First-principles data

- ZnAg₂SiO₄ [Pc]: PBEsol frequency of the lowest Γ-point optical mode (negative values denote imaginary frequencies) 39.56 cm⁻¹